Computed values

Task: estimate the scalar-relativistic r2SCAN result for a single gas-phase pair of neutral Fe and In atoms (lowest-energy state found, μ > 0 for In(δ+) polarity).
Answer: dipole moment at a separation of 0.7 Å 1.48 D, dipole moment at a separation of 0.8 Å 1.99 D, dipole moment at a separation of 0.9 Å 1.73 D, dipole moment at a separation of 1 Å -0.29 D, dipole moment at a separation of 1.1 Å -0.76 D and dipole moment at a separation of 1.2 Å -1.69 D

Q: What does HSE06 (partly with r2SCAN force constants) + Boltzmann transport (3- and 4-phonon and isotope scattering) give for 4H-silicon carbide (polytype: 4H, temperature: 300 K, relaxation-time approx.)?
A: The frequency at which the cumulative κL reaches 10% of its total is 1.6 THz, the frequency at which the cumulative κL reaches 50% of its total is 4.9 THz and the frequency at which the cumulative κL reaches 90% of its total is 11 THz.

Q: What does r2SCAN+rVV10 give for the reaction Si-H* + HfCl4 → Si-HfCl3* + HCl (ligand exchange on a hydrogen-ended surface) on H-saturated Si(100)-(2×1) dimer surface, one H per dimer atom (lateral cell area of 1.18 nm²)?
A: The interatomic distance of the newly created Hf-Si bond in the reaction product is 2.65 angstrom.

Task: estimate the HSE06 on r2SCAN geometries result for an H atom (neighbours Zn at 1.74 Å (which has 3 O), In at 1.90 Å (5 O); nearest O at 2.46 and 2.48 Å) at an O vacancy holding one H (charge -1; as H on metal; the missing O was bonded to 3 In and 1 Zn; nearest metals Zn at 1.8 Å, In at 1.8 Å, In at 2.2 Å, Zn at 2.9 Å and In at 3.2 Å) in amorphous InZnO_x (In/Zn = 2/1) (remark: such values missed their lab check, which had only other elements; a learned potential made the glass; it may ionize in a larger cell; metals trap two of the electrons, and in HSE06 such forms are almost never as stable as charge +1).
Answer: ²H QCC (C_Q) 0.055 MHz and electric field gradient asymmetry parameter 0.38